First-principles data

| Formula | Symmetry | Case | Method | Remark | N(E) within ~0.4 eV of EF [states/eV per atom] |
|---|---|---|---|---|---|
| NiAuAgIn2 | P3m1, #156 | neutral B in an interstitial position, 30 atoms/cell | HSE06 hybrid DFT | doubtful: the cells may differ in a second way, such as a distortion that only some of them made, so their differences needn't come from the stated change | 0.331 |